r2SCAN gives ZnWSe4 [P21212, No. 18] (remark: doubtful: it includes the strain energy of another functional's geometry) an energy relative to the P2/c ordering of 7.843 meV per atom.